Calculated properties

We ran r2SCAN+rVV10 on HfCl4 adsorbed on OH-covered Cu2O(100) (5.6 bridging OH per nm²), a model for native Cu oxide (1.43 nm² supercell) and found that its shortest distance from the molecule's Hf to the surface's O is 2.30 Å, its shortest distance from the molecule's Cl to the surface's H is 2.31 Å, its maximum Hf-Cl bond strain in the molecule on adsorption is 6 % and its net Bader charge of the adsorbed molecule is -0.11 e.
We ran r2SCAN+rVV10 on HfCl4 adsorbed on dried non-crystalline SiO2 featuring exposed, strained Si sites and free OH groups at an areal density of 1.4 nm⁻² (1.45 nm² supercell) (remark: one patch of a glass that a learned potential made; the slab has a lower form) and found that its shortest distance from the molecule's Hf to the surface's O is 2.30 Å, its shortest distance from the molecule's Cl to the surface's H is 2.40 Å and its net Bader charge of the adsorbed molecule is -0.02 e.
When tetrakis(dimethylamido)hafnium adsorbed on a full inhibitor layer of aniline (bound by aniline + OH* → C6H6N* + H2O; 2.7 per nm²) on amorphous MoO3 with an OH density of 4.1 nm⁻², as a model of native Mo oxide (1.46 nm² supercell) is calculated with r2SCAN+rVV10 (remark: one patch of a glass that a learned potential made), the shortest distance from the molecule's Hf to the surface's O is 2.17 Å, the z(Hf, precursor) − z(top heavy atom, undisturbed layer) is -1.3 Å and the net Bader charge of the adsorbed molecule is 0.87 e.
We ran r2SCAN+rVV10 on tetrakis(dimethylamido)hafnium adsorbed on m-HfO2(-111) with surface hydroxyls present as bridging OH (2.3 nm⁻²) and terminal OH (2.3 nm⁻²) (1.31 nm² supercell) and found that its shortest distance from the molecule's Hf to the surface's O is 2.14 Å, its shortest distance from the molecule's N to the surface's Hf is 2.35 Å, its shortest distance from the molecule's N to the surface's H is 1.75 Å, its maximum Hf-N bond strain in the molecule on adsorption is 15 % and its net Bader charge of the adsorbed molecule is 0.11 e.